amorphous In-Ga-Zn-O (In:Ga:Zn = 3:1:1), In atom (bonded to 6 O at 2.09 to 2.35 Å), defect-free, quenched sample 7 by r²SCAN (remark: such values missed their lab check, which had only other elements; a learned potential made the glass; the sign means little, as η is near 1) → nuclear quadrupole interaction constant C_Q(¹¹⁵In) 124 MHz, electric-field-gradient (EFG) asymmetry η 0.95
O-substituted GaAlAs2 (P-4m2, 3.12% of As atoms replaced, dopant density 6.8×10²⁰ cm⁻³), ordered alloy, periodic array of neutral dopants, at the undoped r2SCAN lattice, site symmetry m, no spin-orbit coupling by r²SCAN (remark: not checked against measurements; another form is close in energy, and other methods may prefer it; the conduction band edge is ill-defined) → shift on doping of the fourth-lowest level into which the conduction band edge splits (majority spin) 0.190 eV, spectral weight of the fourth-lowest level into which the conduction band edge splits (majority spin) 7 %, shift on doping of the fifth-lowest level into which the conduction band edge splits (majority spin) 0.234 eV, spectral weight of the fifth-lowest level into which the conduction band edge splits (majority spin) 9 %